First-principles data

monoclinic HfO2 in P21/c, Si on Hf's site next to W on Hf's site, charge +1, C1 symmetry | PBEsol at r²SCAN's lattice | mean distance from Si to 3 O neighbours (for the defect's Si): 1.676 Å
α-Al2O3 in R-3c, Si on Al's site next to a vacancy of Al, charge 0, C3 symmetry | r²SCAN | mean distance from Si to 3 O neighbours (for the defect's Si): 1.758 Å | net spin moment: 2 μB